First-principles data

crystal & space group & system & theory & remark & energy of formation [eV] \\
\hline
AgCu4Zn8 & C2/m & neutral H interstitial, 26-atom cell, from the pure elements & DFT-LDA & doubtful: it includes the strain energy of another functional's geometry & 0.4 \\
CdRhF$_6$ & R$\bar{3}$, no. 148 & neutral interstitial O (O$_\text{i}$), 32-atom cell, μ$_i$ = μ$_i$(pure element) & HSE & doubtful: it includes the strain energy of another functional's geometry & 2.1 \\
ordered In$_{0.5}$Al$_{0.5}$P$_{0.5}$Sb$_{0.5}$ & P2$_1$/m, no. 11 & neutral In-on-Al antisite (In$_\text{Al}$), 32-atom cell, μ$_i$ = μ$_i$(pure element) & MS0 & doubtful: it includes the strain energy of another functional's geometry & 1.0 \\
Nb$_3$In & P4/mmm, no. 123 & neutral Nb-on-In antisite (Nb$_\text{In}$), supercell of 32 atoms, under niobium-rich conditions & PET-MAD-S 1.6 (machine-learned potential) & - & 0.3 \\
LiNi$_2$P$_2$ & I4/mmm, no. 139 & neutral vacancy on the P sublattice (V$_\text{P}$), 25-atom cell, μ$_i$ = μ$_i$(pure element) & MS-PBEl & doubtful: it includes the strain energy of another functional's geometry & 2.5 \\
Cs$_2$NbClI$_5$ & I4mm, no. 107 & neutral vacancy on the I sublattice (V$_\text{I}$) (site 1 of 2), 36-atom cell, μ$_i$ = μ$_i$(pure element) & HSE & doubtful: it includes the strain energy of another functional's geometry & 1.3 \\
PbCdSn$_2$Se$_4$ & P2/m, no. 10 & neutral Cd-on-Sn antisite (Cd$_\text{Sn}$) (site 2 of 2), 32-atom cell, μ$_i$ = μ$_i$(pure element) & r²SCAN & - & -0.7 \\
NiAuCu$_2$Zn$_4$ & R$\bar{3}$m, no. 166 & neutral Au-on-Ni antisite (Au$_\text{Ni}$), 32-atom cell, μ$_i$ = μ$_i$(pure element) & GGA-PBEsol & - & 0.1 \\
ordered Hf$_{0.5}$Ti$_{0.5}$Si$_2$ & F222, no. 22 & neutral Ti-on-Hf antisite (Ti$_\text{Hf}$), 36-atom cell, μ$_i$ = μ$_i$(pure element) & r²SCAN & - & -0.2 \\
MoGeO4 & I41md & neutral Ge vacancy, 24-atom cell, from the pure elements & GGA-PBEsol & doubtful & 1.8 \\
Sn$_4$GeSi$_9$ & Cm, no. 8 & neutral vacancy on the Sn sublattice (V$_\text{Sn}$) (site 4 of 4), 42-atom cell, μ$_i$ = μ$_i$(pure element) & PET-OMAD-S (machine-learned potential) & doubtful: a label or description may not fit the structure that was computed & 1.6 \\
β-Po & - & neutral interstitial C (C$_\text{i}$), 32-atom cell, μ$_i$ = μ$_i$(pure element) & HSE & doubtful: it includes the strain energy of another functional's geometry & 5.8 \\
V$_2$Te$_3$ & R$\bar{3}$c, no. 167 & neutral vacancy on the vanadium sublattice (v$_\text{V}$), supercell of 30 atoms, under tellurium-rich conditions & r²SCAN & - & 0.7 \\
TiW & R3 & neutral O interstitial, 32-atom cell, W-rich & r²SCAN & - & -3.0 \\
BaPtAs$_2$O$_8$ & C2/m, no. 12 & neutral vacancy on the O sublattice (V$_\text{O}$) (site 3 of 3), 36-atom cell, μ$_i$ = μ$_i$(pure element) & SevenNet-l3i5+D3(BJ) (machine-learned potential) & - & 2.3 \\
Au$_8$Ag$_3$In$_2$ & Cmmm, no. 65 & neutral Ag-on-In antisite (Ag$_\text{In}$), 26-atom cell, μ$_i$ = μ$_i$(pure element) & GGA-PBEsol & - & 0.8 \\
K5CoSeO2 & P4/mmm & neutral vacant Co site, 36-atom supercell, elemental reference states & r²SCAN & - & 2.5 \\
Zr$_4$FeGa & P4/mcc, no. 124 & neutral interstitial C (C$_\text{i}$), 24-atom cell, μ$_i$ = μ$_i$(pure element) & GGA-PBEsol & - & -0.4 \\
ordered Mg$_{0.4}$Hg$_{0.2}$Zn$_{0.4}$Se & Cm, no. 8 & neutral vacancy on the Se sublattice (V$_\text{Se}$) (next to 3 Hg and 1 Mg), 30-atom cell, μ$_i$ = μ$_i$(pure element) & GGA-PBEsol & - & 1.6 \\
Pt$_2$Cu$_2$Al & R$\bar{3}$m, no. 166 & neutral vacancy on the Cu sublattice (V$_\text{Cu}$), 35-atom cell, μ$_i$ = μ$_i$(pure element) & MS-B86bl & doubtful: it includes the strain energy of another functional's geometry & 1.3 \\
PtPdIn & C2/m, no. 12 & neutral vacancy on the Pt sublattice (V$_\text{Pt}$) (next to 4 In, 6 Pd and 2 Pt), 36-atom cell, μ$_i$ = μ$_i$(pure element) & GGA-PBEsol & - & 0.9 \\
Rb$_2$TeO$_4$ & I4/mmm, no. 139 & neutral vacancy on the O sublattice (V$_\text{O}$) (next to 1 Te), 35-atom cell, μ$_i$ = μ$_i$(pure element) & MS-B86bl & doubtful: it includes the strain energy of another functional's geometry & 1.2 \\
ordered In$_{0.4}$Ga$_{0.6}$P & C2, no. 5 & neutral vacancy on the P sublattice (V$_\text{P}$) (site 1 of 3), 30-atom cell, μ$_i$ = μ$_i$(pure element) & r2SCAN+rVV10 & - & 3.3 \\
yttrium manganese gallium carbide (YMn2Ga2C) & P4/mmm & neutral vacant C site, 24-atom supercell, elemental reference states & PET-OMat-S (machine-learned potential) & - & 0.9 \\
JBW zeolite SiO$_2$ & - & neutral vacancy on the Si sublattice (V$_\text{Si}$) (site 2 of 2), supercell of 36 atoms, under silicon-rich conditions & r2SCAN+D4 & doubtful: it includes the strain energy of another functional's geometry & 16.8 \\
MnPdP & P4/nmm, no. 129 & neutral vacancy on the Pd sublattice (V$_\text{Pd}$), 24-atom cell, μ$_i$ = μ$_i$(pure element) & DFT-LDA & doubtful: it includes the strain energy of another functional's geometry & 1.7 \\
ZrV4Mo & F-43m & neutral V vacancy, 24-atom cell, from the pure elements & GGA-PBEsol & - & 2.5 \\
anti-B-sesquioxide-type Mg$_3$N$_2$ & C2/m, no. 12 & neutral vacancy on the N sublattice (V$_\text{N}$) (site 2 of 3), supercell of 45 atoms, under magnesium-rich conditions & PET-OMat-S+D3(BJ) (machine-learned potential) & - & 1.3 \\
HfFe6Ga6 & Immm & neutral Hf-on-Fe antisite (site 2 of 2), 26-atom cell, from the pure elements & HSE & doubtful: it includes the strain energy of another functional's geometry & 1.4 \\
ZrSnPt$_2$S$_8$ & P$\bar{3}$m1, no. 164 & neutral Pt-on-S antisite (Pt$_\text{S}$) (site 2 of 4), 36-atom cell, μ$_i$ = μ$_i$(pure element) & PET-OMat-S+D3(BJ) (machine-learned potential) & - & 1.2 \\
Ca2RhPd3Ge4 & P-4m2 & neutral Rh vacancy, 40-atom cell, from the pure elements & HSE & doubtful: it includes the strain energy of another functional's geometry & 2.4 \\
BaSrNCl & R3m & neutral O interstitial, 28-atom cell, from the pure elements & MACE-MPA-0 (machine-learned potential) & - & -2.3 \\